Simulation summary

Within DFT-HSE06, Th2B2O7 (space group P-1) is found to have a formation energy of -3.31 eV/atom.